Computed values

DFT-r2SCAN predicts that NiScSi2 (Immm) has a V_zz at the Ni nucleus of -1.26 ×10²¹ V/m², a quadrupole asymmetry parameter for nickel of 0.95, a magnitude of the Ni quadrupole coupling constant of 4.95 MHz and a highest zero-field quadrupole resonance frequency of the Ni nuclei of 2.83 MHz.
DFT-r2SCAN gives Al2IrRhCa (P4/nmm) a V_zz at the Ca nucleus of 0.30 ×10²¹ V/m², a quadrupole asymmetry parameter for calcium of 0.00, a magnitude of the Ca quadrupole coupling constant of 0.297 MHz, a highest zero-field quadrupole resonance frequency of the Ca nuclei of 0.064 MHz, a V_zz at the Rh nucleus of 10.8 ×10²¹ V/m² and a quadrupole asymmetry parameter for rhodium of 0.00.